Calculated properties

r2SCAN meta-GGA gives ZnS [P63/mmc] a magnetic moment per atom of 0.0 μ_B/atom. r2SCAN meta-GGA gives rhombohedral Pt3Os [R-3m] a mass density of 21.54 g cm⁻³, a crystal binding energy relative to isolated atoms of 6.23 eV per atom and a density of states at the Fermi level of 1.139 per eV per atom. r2SCAN meta-GGA gives NiPt3 [P4/mmm] a maximum local magnetic moment of 1.10 μ_B, a μ0M of 0.41 T, a magnitude of the spin polarisation P at the Fermi energy of 36 % and an energy of the lowest non-ferromagnetic order relative to the ferromagnetic state of 21 meV per magnetic atom. r2SCAN meta-GGA gives tetragonal Np4CN3 [P4/mmm] a mass density of 13.51 g cm⁻³ and a crystal binding energy relative to isolated atoms of 6.15 eV per atom. r2SCAN meta-GGA gives monoclinic Cu8Ba3KS8 [C2/m] a magnetic moment per atom of 0.0 μ_B/atom. r2SCAN meta-GGA gives LiYMgN2 [P3m1] a G-modulus of 103 GPa and a modulus of elasticity of 246 GPa. r²SCAN+rVV10 predicts that NaAgSc2O4 [P-3m1] has an atomic volume of 13 Å³/atom. r2SCAN meta-GGA gives monoclinic Pm2O3 [C2/m] (remark: 4f moments left out) a magnetic moment per atom of 0.0 μ_B/atom. r²SCAN+rVV10 gives Ba2SrLa5Ga12 [R-3m] an average surface energy γ_avg of the Wulff particle of 0.73 J m⁻², a dominant facet family's share of the equilibrium crystal shape (ECS) area of 56 %, a flatness of the equilibrium crystal habit of 2.52, an elongation of the equilibrium morphology of 1 and a formation energy at a particle size of 5 nm of -0.507 eV per atom. r2SCAN meta-GGA gives Ti2MoB4C [R-3m] a calculated E_gap of 0.0 eV. r2SCAN meta-GGA predicts that orthorhombic Al3La [Cmcm] has an atomic volume of 23 Å³/atom. RPBE predicts that ε-SnAg3(001) surface [Pmmn] has a *CO adsorption energy ΔE from RPBE of -0.02 eV, a *COOH adsorption energy ΔE from RPBE of 0.12 eV and an E_ads(CO) − E_ads(COOH) (RPBE) of -0.14 eV.